Simulation summary

Al-substituted polar orthorhombic ZrO$_{2}$ with Al on 6.25% of cation sites and 1.56% of the O sites vacant to compensate it, single-domain (111) epitaxial film at -1% in-plane biaxial strain, single Zr$_{30}$Al$_{2}$O$_{63}$ SQS, 1 ∥ long axis, 3 ∥ polarization defined relative to the fluorite phase
functional: LDA
remark: not checked against measurements
elastic stiffness C$_{11}$: 365 GPa
elastic stiffness C$_{22}$: 396 GPa
elastic stiffness C$_{33}$: 385 GPa
elastic stiffness C$_{23}$: 131 GPa
elastic stiffness C$_{13}$: 138 GPa
elastic stiffness C$_{12}$: 159 GPa

polar o-Hf$_{0.5}$Zr$_{0.5}$O$_{2}$ with 6.25% of the cations replaced by Ti, single-domain (111) epitaxial film at +2% in-plane biaxial strain, single Hf$_{15}$Zr$_{15}$Ti$_{2}$O$_{64}$ SQS, 1 ∥ long axis, 3 ∥ polarization defined relative to the fluorite phase
functional: LDA
remark: not checked against measurements
elastic stiffness C$_{11}$: 294 GPa
elastic stiffness C$_{22}$: 370 GPa
elastic stiffness C$_{33}$: 368 GPa
elastic stiffness C$_{23}$: 111 GPa
elastic stiffness C$_{13}$: 76 GPa
elastic stiffness C$_{12}$: 100 GPa

Sc-substituted polar orthorhombic ZrO$_{2}$ with Sc on 6.25% of cation sites and 1.56% of the O sites vacant to compensate it, single-domain (111) epitaxial film at +3% in-plane biaxial strain, single Zr$_{30}$Sc$_{2}$O$_{63}$ SQS, 1 ∥ long axis, 3 ∥ polarization defined relative to the fluorite phase
functional: LDA
remark: not checked against measurements
elastic stiffness C$_{11}$: 287 GPa
elastic stiffness C$_{22}$: 365 GPa
elastic stiffness C$_{33}$: 375 GPa
elastic stiffness C$_{23}$: 112 GPa
elastic stiffness C$_{13}$: 86 GPa
elastic stiffness C$_{12}$: 108 GPa

wurtzite Al$_{0.67}$Sc$_{0.33}$N with 4.17% Zn and 4.17% Hf on the cation sublattice, zero stress, single Al$_{28}$Sc$_{16}$Hf$_{2}$Zn$_{2}$N$_{48}$ SQS, monodomain state
functional: PBEsol
remark: not checked against measurements
elastic stiffness C$_{11}$: 284 GPa
elastic stiffness C$_{12}$: 149 GPa
elastic stiffness C$_{13}$: 135 GPa
elastic stiffness C$_{33}$: 165 GPa
elastic stiffness C$_{44}$: 93 GPa

hafnium-doped wurtzite Al$_{0.75}$Sc$_{0.25}$N (6.25% of the cation sites) with 2.08% compensating cation vacancies, (0001) thin film under 0% biaxial strain, one quasirandom Al$_{32}$Sc$_{12}$Hf$_{3}$N$_{48}$ supercell, monodomain state
functional: r²SCAN+rVV10
remark: not checked against measurements
elastic stiffness C$_{11}$: 306 GPa
elastic stiffness C$_{12}$: 154 GPa
elastic stiffness C$_{13}$: 128 GPa
elastic stiffness C$_{33}$: 219 GPa
elastic stiffness C$_{44}$: 107 GPa

Al-substituted polar orthorhombic HfO$_{2}$ with Al on 12.5% of cation sites and 3.12% of the O sites vacant to compensate it, mechanically free, single Hf$_{28}$Al$_{4}$O$_{62}$ SQS, monodomain, long axis as 1, polarization as 3, sign of P taken from the fluorite reference
functional: HSE06
remark: not checked against measurements; a more distorted form of the stress-free polar phase is lower
elastic stiffness C$_{11}$: 224 GPa
elastic stiffness C$_{22}$: 374 GPa
elastic stiffness C$_{33}$: 339 GPa
elastic stiffness C$_{23}$: 124 GPa
elastic stiffness C$_{13}$: 40 GPa
elastic stiffness C$_{12}$: 107 GPa

Sc-doped wurtzite GaN with Sc on 66.7% of cation sites, zero stress, single Sc$_{32}$Ga$_{16}$N$_{48}$ SQS, monodomain state
functional: r2SCAN
remark: not checked against measurements
elastic stiffness C$_{11}$: 257 GPa
elastic stiffness C$_{12}$: 172 GPa
elastic stiffness C$_{13}$: 121 GPa
elastic stiffness C$_{33}$: 144 GPa
elastic stiffness C$_{44}$: 117 GPa

Hf$_{0.5}$Zr$_{0.5}$O$_{2}$ (polar orthorhombic, Pca2_1) co-doped with La on 6.25% and Si on 3.12% of cation sites, with charge-compensating vacancies on 1.56% of the O sublattice, mechanically free, single Zr$_{15}$Hf$_{14}$La$_{2}$SiO$_{63}$ SQS, monodomain, long axis as 1, polarization as 3, sign of P taken from the fluorite reference
functional: PBEsol
remark: not checked against measurements
elastic stiffness C$_{11}$: 320 GPa
elastic stiffness C$_{22}$: 337 GPa
elastic stiffness C$_{33}$: 334 GPa
elastic stiffness C$_{23}$: 124 GPa
elastic stiffness C$_{13}$: 114 GPa
elastic stiffness C$_{12}$: 127 GPa

polar orthorhombic (Pca21) ZrO2, (111) film at -3% biaxial strain, single domain, axis 1 the long one and 3 along the polarization as counted from fluorite
functional: LDA
remark: not checked against measurements
elastic stiffness C$_{11}$: 460 GPa
elastic stiffness C$_{22}$: 408 GPa
elastic stiffness C$_{33}$: 347 GPa
elastic stiffness C$_{23}$: 136 GPa
elastic stiffness C$_{13}$: 155 GPa
elastic stiffness C$_{12}$: 210 GPa

wurtzite GaN with 33.3% Zn and 16.7% Ta on the cation sublattice, zero stress, single Ga$_{24}$Zn$_{16}$Ta$_{8}$N$_{48}$ SQS, monodomain state
functional: r2SCAN
remark: not checked against measurements
elastic stiffness C$_{11}$: 278 GPa
elastic stiffness C$_{12}$: 125 GPa
elastic stiffness C$_{13}$: 101 GPa
elastic stiffness C$_{33}$: 252 GPa
elastic stiffness C$_{44}$: 70 GPa

indium-doped wurtzite ZnO (4.17% of the cation sites) with 2.08% compensating cation vacancies, zero stress, single Zn$_{45}$In$_{2}$O$_{48}$ SQS, monodomain state
functional: r²SCAN+rVV10
remark: not checked against measurements
elastic stiffness C$_{11}$: 192 GPa
elastic stiffness C$_{12}$: 121 GPa
elastic stiffness C$_{13}$: 102 GPa
elastic stiffness C$_{33}$: 173 GPa
elastic stiffness C$_{44}$: 35 GPa

polar orthorhombic HfO$_{2}$ containing Si on 6.25% of cation sites and uncompensated V_O on 1.56% of O sites, mechanically free, single Hf$_{30}$Si$_{2}$O$_{63}$ SQS, monodomain, long axis as 1, polarization as 3, sign of P taken from the fluorite reference
functional: r²SCAN+rVV10
remark: not checked against measurements
elastic stiffness C$_{11}$: 337 GPa
elastic stiffness C$_{22}$: 392 GPa
elastic stiffness C$_{33}$: 385 GPa
elastic stiffness C$_{23}$: 137 GPa
elastic stiffness C$_{13}$: 100 GPa
elastic stiffness C$_{12}$: 135 GPa

cation-codoped polar orthorhombic ZrO$_{2}$ containing In (6.25% of cation sites) and Ta (6.25% of cation sites), mechanically free, single Zr$_{28}$In$_{2}$Ta$_{2}$O$_{64}$ SQS, monodomain, long axis as 1, polarization as 3, sign of P taken from the fluorite reference
functional: HSE06
remark: not checked against measurements
elastic stiffness C$_{11}$: 320 GPa
elastic stiffness C$_{22}$: 394 GPa
elastic stiffness C$_{33}$: 387 GPa
elastic stiffness C$_{23}$: 129 GPa
elastic stiffness C$_{13}$: 89 GPa
elastic stiffness C$_{12}$: 124 GPa

Er-doped wurtzite GaN with Er on 4.17% of cation sites, zero stress, single Ga$_{46}$Er$_{2}$N$_{48}$ SQS, monodomain state
functional: PBEsol
remark: not checked against measurements
elastic stiffness C$_{11}$: 325 GPa
elastic stiffness C$_{12}$: 127 GPa
elastic stiffness C$_{13}$: 99 GPa
elastic stiffness C$_{33}$: 350 GPa
elastic stiffness C$_{44}$: 86 GPa

Gd-substituted polar orthorhombic Hf$_{0.5}$Zr$_{0.5}$O$_{2}$ with Gd on 6.25% of cation sites and 1.56% of the O sites vacant to compensate it, single-domain (111) epitaxial film at +2% in-plane biaxial strain, single Hf$_{15}$Zr$_{15}$Gd$_{2}$O$_{63}$ SQS, 1 ∥ long axis, 3 ∥ polarization defined relative to the fluorite phase
functional: LDA
remark: not checked against measurements
elastic stiffness C$_{11}$: 338 GPa
elastic stiffness C$_{22}$: 373 GPa
elastic stiffness C$_{33}$: 367 GPa
elastic stiffness C$_{23}$: 119 GPa
elastic stiffness C$_{13}$: 104 GPa
elastic stiffness C$_{12}$: 130 GPa

aluminum-doped wurtzite ZnO (12.5% of the cation sites) with 6.25% compensating cation vacancies, zero stress, single Zn$_{39}$Al$_{6}$O$_{48}$ SQS, monodomain state
functional: r²SCAN+rVV10
remark: not checked against measurements
elastic stiffness C$_{11}$: 188 GPa
elastic stiffness C$_{12}$: 111 GPa
elastic stiffness C$_{13}$: 97 GPa
elastic stiffness C$_{33}$: 187 GPa
elastic stiffness C$_{44}$: 37 GPa

wurtzite GaN with Ca on 16.7% of the cation sites and Si on 16.7% of the cation sites, stress-free, one quasi-random Ga32Ca8Si8N48 cell, single domain
functional: r2SCAN
remark: not checked against measurements
elastic stiffness C$_{11}$: 279 GPa
elastic stiffness C$_{12}$: 120 GPa
elastic stiffness C$_{13}$: 96 GPa
elastic stiffness C$_{33}$: 282 GPa
elastic stiffness C$_{44}$: 77 GPa

La-doped wurtzite Al$_{0.75}$Sc$_{0.25}$N with La on 4.17% of cation sites, zero stress, single Al$_{34}$Sc$_{12}$La$_{2}$N$_{48}$ SQS, monodomain state
functional: r²SCAN+rVV10
remark: not checked against measurements
elastic stiffness C$_{11}$: 303 GPa
elastic stiffness C$_{12}$: 143 GPa
elastic stiffness C$_{13}$: 123 GPa
elastic stiffness C$_{33}$: 252 GPa
elastic stiffness C$_{44}$: 93 GPa

cation-codoped polar orthorhombic HfO$_{2}$ containing La (6.25% of cation sites) and Ta (6.25% of cation sites), mechanically free, single Hf$_{28}$La$_{2}$Ta$_{2}$O$_{64}$ SQS, monodomain, long axis as 1, polarization as 3, sign of P taken from the fluorite reference
functional: LDA
remark: not checked against measurements
elastic stiffness C$_{11}$: 398 GPa
elastic stiffness C$_{22}$: 404 GPa
elastic stiffness C$_{33}$: 377 GPa
elastic stiffness C$_{23}$: 142 GPa
elastic stiffness C$_{13}$: 130 GPa
elastic stiffness C$_{12}$: 166 GPa

wurtzite AlN with 8.33% Zn and 8.33% Zr on the cation sublattice, (0001) thin film under 0% biaxial strain, one quasirandom Al$_{40}$Zn$_{4}$Zr$_{4}$N$_{48}$ supercell, monodomain state
functional: r2SCAN
remark: not checked against measurements
elastic stiffness C$_{11}$: 357 GPa
elastic stiffness C$_{12}$: 141 GPa
elastic stiffness C$_{13}$: 114 GPa
elastic stiffness C$_{33}$: 322 GPa
elastic stiffness C$_{44}$: 105 GPa

wurtzite ZnO, (0001) film at +1% biaxial strain, single domain
functional: LDA
remark: not checked against measurements
elastic stiffness C$_{11}$: 219 GPa
elastic stiffness C$_{12}$: 134 GPa
elastic stiffness C$_{13}$: 119 GPa
elastic stiffness C$_{33}$: 218 GPa
elastic stiffness C$_{44}$: 40 GPa

B-doped wurtzite Al$_{0.75}$Sc$_{0.25}$N with B on 2.08% of cation sites, zero stress, single Al$_{35}$Sc$_{12}$BN$_{48}$ SQS, monodomain state
functional: r²SCAN+rVV10
remark: not checked against measurements
elastic stiffness C$_{11}$: 333 GPa
elastic stiffness C$_{12}$: 152 GPa
elastic stiffness C$_{13}$: 131 GPa
elastic stiffness C$_{33}$: 248 GPa
elastic stiffness C$_{44}$: 108 GPa

wurtzite ZnO with 4.17% Na and 4.17% In on the cation sublattice, zero stress, single Zn$_{44}$Na$_{2}$In$_{2}$O$_{48}$ SQS, monodomain state
functional: LDA
remark: not checked against measurements
elastic stiffness C$_{11}$: 209 GPa
elastic stiffness C$_{12}$: 132 GPa
elastic stiffness C$_{13}$: 118 GPa
elastic stiffness C$_{33}$: 214 GPa
elastic stiffness C$_{44}$: 36 GPa

wurtzite ZnO with Na on 8.33% of the cation sites and In on 8.33% of the cation sites, stress-free, one quasi-random Zn40Na4In4O48 cell, single domain
functional: r2SCAN
remark: not checked against measurements
elastic stiffness C$_{11}$: 186 GPa
elastic stiffness C$_{12}$: 115 GPa
elastic stiffness C$_{13}$: 101 GPa
elastic stiffness C$_{33}$: 174 GPa
elastic stiffness C$_{44}$: 35 GPa

polar o-Hf$_{0.5}$Zr$_{0.5}$O$_{2}$ with 6.25% of the cations replaced by Ge, single-domain (001) epitaxial film at 0% in-plane biaxial strain, single Hf$_{15}$Zr$_{15}$Ge$_{2}$O$_{64}$ SQS, 1 ∥ long axis, 3 ∥ polarization defined relative to the fluorite phase
functional: PBEsol
remark: not checked against measurements
elastic stiffness C$_{11}$: 310 GPa
elastic stiffness C$_{22}$: 372 GPa
elastic stiffness C$_{33}$: 375 GPa
elastic stiffness C$_{23}$: 130 GPa
elastic stiffness C$_{13}$: 97 GPa
elastic stiffness C$_{12}$: 122 GPa

polar orthorhombic Hf$_{0.5}$Zr$_{0.5}$O$_{2}$ containing Ge on 3.12% of cation sites and uncompensated V_O on 1.56% of O sites, mechanically free, single Zr$_{16}$Hf$_{15}$GeO$_{63}$ SQS, monodomain, long axis as 1, polarization as 3, sign of P taken from the fluorite reference
functional: r2SCAN
remark: not checked against measurements
elastic stiffness C$_{11}$: 350 GPa
elastic stiffness C$_{22}$: 373 GPa
elastic stiffness C$_{33}$: 365 GPa
elastic stiffness C$_{23}$: 117 GPa
elastic stiffness C$_{13}$: 96 GPa
elastic stiffness C$_{12}$: 129 GPa

cation–anion codoped Pca2₁ ZrO$_{2}$ (Gd on 12.5% of cation sites, F on 6.25% of anion sites), mechanically free, single Zr$_{28}$Gd$_{4}$O$_{60}$F$_{4}$ SQS, monodomain, long axis as 1, polarization as 3, sign of P taken from the fluorite reference
functional: LDA
remark: not checked against measurements
elastic stiffness C$_{11}$: 373 GPa
elastic stiffness C$_{22}$: 371 GPa
elastic stiffness C$_{33}$: 361 GPa
elastic stiffness C$_{23}$: 136 GPa
elastic stiffness C$_{13}$: 129 GPa
elastic stiffness C$_{12}$: 156 GPa

silicon-doped wurtzite AlN (6.25% of the cation sites) with 2.08% compensating cation vacancies, (0001) thin film under +1% biaxial strain, one quasirandom Al$_{44}$Si$_{3}$N$_{48}$ supercell, monodomain state
functional: r2SCAN
remark: not checked against measurements
elastic stiffness C$_{11}$: 377 GPa
elastic stiffness C$_{12}$: 118 GPa
elastic stiffness C$_{13}$: 100 GPa
elastic stiffness C$_{33}$: 346 GPa
elastic stiffness C$_{44}$: 123 GPa

wurtzite AlN with 16.7% Mg and 16.7% Zr on the cation sublattice, (0001) thin film under +3% biaxial strain, one quasirandom Al$_{32}$Mg$_{8}$Zr$_{8}$N$_{48}$ supercell, monodomain state
functional: r²SCAN+rVV10
remark: not checked against measurements
elastic stiffness C$_{11}$: 277 GPa
elastic stiffness C$_{12}$: 118 GPa
elastic stiffness C$_{13}$: 120 GPa
elastic stiffness C$_{33}$: 160 GPa
elastic stiffness C$_{44}$: 116 GPa

Y-substituted polar orthorhombic ZrO$_{2}$ with Y on 6.25% of cation sites and 1.56% of the O sites vacant to compensate it, single-domain (001) epitaxial film at +3% in-plane biaxial strain, single Zr$_{30}$Y$_{2}$O$_{63}$ SQS, 1 ∥ long axis, 3 ∥ polarization defined relative to the fluorite phase
functional: r²SCAN+rVV10
remark: not checked against measurements
elastic stiffness C$_{11}$: 154 GPa
elastic stiffness C$_{22}$: 322 GPa
elastic stiffness C$_{33}$: 317 GPa
elastic stiffness C$_{23}$: 96 GPa
elastic stiffness C$_{13}$: 47 GPa
elastic stiffness C$_{12}$: 27 GPa

cation-codoped polar orthorhombic Hf$_{0.5}$Zr$_{0.5}$O$_{2}$ containing La (6.25% of cation sites) and Ta (6.25% of cation sites), mechanically free, single Hf$_{14}$Zr$_{14}$La$_{2}$Ta$_{2}$O$_{64}$ SQS, monodomain, long axis as 1, polarization as 3, sign of P taken from the fluorite reference
functional: HSE06
remark: not checked against measurements
elastic stiffness C$_{11}$: 321 GPa
elastic stiffness C$_{22}$: 394 GPa
elastic stiffness C$_{33}$: 382 GPa
elastic stiffness C$_{23}$: 131 GPa
elastic stiffness C$_{13}$: 96 GPa
elastic stiffness C$_{12}$: 127 GPa

wurtzite GaN with 16.7% Be and 16.7% Ti on the cation sublattice, zero stress, single Ga$_{32}$Be$_{8}$Ti$_{8}$N$_{48}$ SQS, monodomain state
functional: LDA
remark: not checked against measurements
elastic stiffness C$_{11}$: 331 GPa
elastic stiffness C$_{12}$: 140 GPa
elastic stiffness C$_{13}$: 118 GPa
elastic stiffness C$_{33}$: 314 GPa
elastic stiffness C$_{44}$: 88 GPa